First-principles data

gaseous Fe(OH)(Me-amd), name: (N,N'-dimethylacetamidinato)(hydroxo)iron by G0W0@ωB97X-D3(BJ)//ωB97X-D3(BJ) (remark: not checked against measurements) → binding energy of occupied level 25, counted from the highest, with levels of like energy grouped 15.7 eV, binding energy of occupied level 26, counted from the highest, with levels of like energy grouped 15.8 eV, binding energy of occupied level 27, counted from the highest, with levels of like energy grouped 16.4 eV, binding energy of occupied level 28, counted from the highest, with levels of like energy grouped 16.4 eV, binding energy of occupied level 29, counted from the highest, with levels of like energy grouped 16.5 eV, binding energy of occupied level 30, counted from the highest, with levels of like energy grouped 17.4 eV
gaseous Mn(MeCp)(CO), name: carbonyl(methylcyclopentadienyl)manganese by G0W0@ωB97X-D3(BJ)//ωB97X-D3(BJ) (remark: not checked against measurements) → binding energy of occupied level 25, counted from the highest, with levels of like energy grouped 18.2 eV, binding energy of occupied level 26, counted from the highest, with levels of like energy grouped 21.4 eV, binding energy of occupied level 27, counted from the highest, with levels of like energy grouped 22.4 eV, binding energy of occupied level 28, counted from the highest, with levels of like energy grouped 23.9 eV, binding energy of occupied level 29, counted from the highest, with levels of like energy grouped 26.9 eV, binding energy of occupied level 30, counted from the highest, with levels of like energy grouped 33.6 eV